Zn on Al's site near the interface of amorphous Al2O3 on amorphous InGaZn4O7, 2.1 Å into the amorphous Al2O3 from interface 1, at a site bonded to 4 O, Fermi level at the VBM of amorphous InGaZn4O7, against hcp Zn and fcc Al; HISS (remark: one site in one model; a hybrid's energy for a metal is a doubtful reference; not checked against measurements); formation energy for a defect charge of -1: 6.97 eV
Al(N(CH3)2)Br bound to the mixed Al–Sc termination of Al3Sc(111); RPBE//rev-vdW-DF2 (remark: the same calculation in rev-vdW-DF2 missed its lab check); formation energy E_f with respect to solid aluminum and gaseous HBr, CH4, NH3 and H2: 0.40 eV
single H2O inserted as an intact molecule or an OH pair into a low-density (5.24 g/cm³) a-InGaZnO4 model, at a site beside a void where it rests at charge 0 as two hydroxyls, with O bonded to In at 2.06 Å, In at 2.09 Å, and O bonded to Zn at 2.02 Å, In at 2.33 Å, In at 2.38 Å, Fermi level at the conduction band minimum, against water vapour; r2SCAN meta-GGA (remark: a learned potential made the glass; not checked against measurements, and a related check on crystals missed; without dispersion; one site in one model); energy of formation for charge state 0: -0.97 eV
O vacancy near an interface of the Hf0.5Zr0.5O2/SiO2/Si(001) stack, 0.8 Å into the amorphous SiO2 from interface 3, the second interface of SiO2 with Hf0.5Zr0.5O2, at a site bonded to 1 Hf + 1 Si + 1 Zr, Fermi level at the VBM of Si, against O2 molecules; HSE06 hybrid DFT (remark: one site in one model; not converged with the cell's size; not checked against measurements); formation energy for a defect charge of +2: 5.44 eV
F_i in a-In-Ga-Zn-O (In:Ga:Zn = 2:1:2), site where it relaxes to a fluoride ion in charge state -1, d(F–In) = 2.12, 2.48 Å, d(F–Zn) = 2.39 Å, EF = E_CBM, μ_F = ½E(F2); DD-PBE0 (remark: a learned potential made the glass; not checked against measurements; one site in one model); energy of formation for charge state -1: -3.68 eV
RhCl adsorbed on Rh(211) precovered with 5.6 CO per nm², 1.07 nm² cell; RPBE//rev-vdW-DF2 (remark: the same calculation in rev-vdW-DF2 missed its lab check on clean surfaces); formation energy E_f with respect to solid rhodium and gaseous HCl and H2: -0.03 eV; change in adsorption energy relative to the clean surface (positive = weaker binding): 0.73 eV
OSiO adsorbate on Ru(0001); optB88-vdW//rev-vdW-DF2 (remark: the same calculation in rev-vdW-DF2 missed its lab check); reaction energy to form it from the gases H2O, SiH4 and H2: -1.99 eV
CH2CN adsorbed on the Co/Si-terminated CoSi(100) surface; rev-vdW-DF2 (remark: this method missed its lab check); reaction energy to form it from the gases CH4, NH3 and H2: 2.81 eV